Computed values

Formula	Symmetry	Method	Bulk modulus B0 [GPa]
Cu2CeBa2S5	C2/m	r2SCAN	54
AuAsOS	P21	r2SCAN	14